Computed values

DFT (r2SCAN) predicts that a Si dangling bond backed by two Si and one Ge near the SiO2/Si0.5Ge0.5(001) interface, with the Si0.5Ge0.5 strained to Si (0.8 Å into the Si0.5Ge0.5 from interface 2, total charge 0, reaction: Si-H + HF → Si-F + H2) (remark: one path at one site in one model; not checked against measurements) has an energy of the activated complex (ref. charge-neutral passivated site alone and free HF) of 1.37 eV, an energy of the reaction end point, taking the isolated charge-neutral passivated site plus HF(g) as zero of -0.37 eV and a reaction energy for infinitely separated reactants and products of -0.94 eV.
DFT (r2SCAN) predicts that a dangling bond of N3≡Ga• type near the SiO2 interface with both polar faces of GaN (0.7 Å into the GaN from interface 1, the Ga face, (0001), of GaN against SiO2, total charge 0, reaction: among the atoms of Ga-H + HF, a step that breaks Ga-O and F-H and forms Ga-F and H-H) (remark: one path at one site in one model; a more direct path may be much lower; the H2 is bound to the site; an end point may not be fully relaxed; the top is that of the reactants' approach, before the bond breaks; more than one step, with one saddle converged; not checked against measurements) has an energy of the activated complex (ref. charge-neutral passivated site alone and free HF) of 0.07 eV.
HISS gives a Si dangling bond (backed by two Si and one Ge) near the interface of HfO2/SiO2 on Si0.75Ge0.25(001) strained to Si (0.4 Å into the Si0.75Ge0.25 from interface 1, the upper (001) face of Si0.75Ge0.25 against SiO2, total charge 0, reaction: Si-H + HF → Si-F + H2) (remark: one path at one site in one model; not checked against measurements) an energy of the activated complex (ref. charge-neutral passivated site alone and free HF) of 1.58 eV, an energy of the reaction end point, taking the isolated charge-neutral passivated site plus HF(g) as zero of -1.10 eV and a reaction energy for infinitely separated reactants and products of -0.85 eV.
DFT (r2SCAN) predicts that the •Ge≡Ge3 defect near the GeO2/Ge(001) interface (1.5 Å into the Ge from interface 2, total charge 0, reaction: Ge-H + HF → Ge-F + H2) (remark: one path at one site in one model; not checked against measurements) has an energy of the activated complex (ref. charge-neutral passivated site alone and free HF) of 1.56 eV, an energy of the reaction end point, taking the isolated charge-neutral passivated site plus HF(g) as zero of -0.07 eV and a reaction energy for infinitely separated reactants and products of -0.28 eV.